Simulation summary

At the r²SCAN+D3(BJ)-ATM level, a neutral Bi interstitial in ikunolite (Bi4S3) (calculated in a cell of 28 atoms) shows a DOS near EF (about ±0.4 eV) of 0.186 states/eV per atom.

At the mBEEF level, O substituting for N in V3AsN (Cmcm) (1 in 6) shows a DOS near EF (about ±0.4 eV) of 0.807 states/eV per atom.

At the v2-sregTM level, neutral B in an interstitial position in Mg3Y3RhPd2 (P31m) (calculated in a cell of 27 atoms) shows a DOS near EF (about ±0.4 eV) of 0.688 states/eV per atom.

According to r²SCAN+D3(BJ), ordered HfS0.5Se1.25Te0.25 (P3m1) has a DOS near EF (about ±0.4 eV) of 0.136 states/eV per atom.

According to DFT-PBEsol, Ni5PtAl2 (I4/mmm) has a DOS near EF (about ±0.4 eV) of 0.911 states/eV per atom, a spin polarization near EF of -24.36 %, a Hill-averaged shear modulus GH of 97.38 GPa, an E_VRH of 253.1 GPa, a maximum site-projected spin moment of 0.307 μ_B and a mixing energy relative to Ni3Al and Pt3Al in the Pm-3m structure of -8.099 meV per atom.

According to DFT (LDA), MoSi2 (molybdenum disilicide) (Pnma) has a DOS near EF (about ±0.4 eV) of 0.115 states/eV per atom.

According to DFT-HSE06, alpha-Sn (Fd-3m) has a DOS near EF (about ±0.4 eV) of 0.035 states/eV per atom.

At the TM level, a substitutional Nb impurity at the Ti site in L12 TiPd3 (substitution level 1/8) (remark: doubtful) shows a DOS near EF (about ±0.4 eV) of 1.032 states/eV per atom.

According to DFT-HSE06, a neutral vacancy on the Y sublattice in Mg3Y3AgCuZn (P-6) (calculated in a cell of 27 atoms) has a DOS near EF (about ±0.4 eV) of 0.673 states/eV per atom.

According to DFT-r2SCAN, a neutral vacancy on the Se sublattice (site 2 of 3) in Cu3SbSe4 (Pmn21) (calculated in a cell of 32 atoms) has a DOS near EF (about ±0.4 eV) of 0.315 states/eV per atom.

According to vdW-DF2, a substitutional vanadium impurity at the Hf site in CaY2HfAs4 (P2/m) (substitution level 1/4) has a DOS near EF (about ±0.4 eV) of 0.241 states/eV per atom, a spin polarization near EF of 32.16 %, a total magnetization of the cell of 1.507 μ_B and a maximum site-projected spin moment of 1.652 μ_B.

According to DFT-PBEsol, Ca9Mg9Pd16Au2Si18 (Cm) (short dopant–dopant distance) has a DOS near EF (about ±0.4 eV) of 0.418 states/eV per atom.